## MgMnVO₄ [C222₁, No. 20]
r2SCAN+U results
total magnetic moment per atom: 0.00 μB/atom

## YbPt [Pnma, No. 62]
r2SCAN results
magnitude of ms(Yb) with SOC: 0.28 Bohr magnetons

## Bi₆ZnO₈(SO₄)₂ [C2, No. 5]
r2SCAN results
energy above hull (E_hull): 0.0 meV/atom
cohesive energy Ec: 4.14 eV atom⁻¹
crystal density: 7.54 g/cm^3
E_form (SOC): -1.368 eV atom⁻¹

## Ba₂Pd₄SnGe₃ [P4̄m2, No. 115]
r2SCAN results
energy width ΔE of the hyperbolic window: 0.00 eV
average interband ε₂ between 800 and 2500 nm: 37